* Pb2 Se2 Sn1 Te1 (P3m1, trigonal): r2SCAN calculated widest gap near the Fermi level 0.562 eV, calculated gap between filled and empty levels 0.562 eV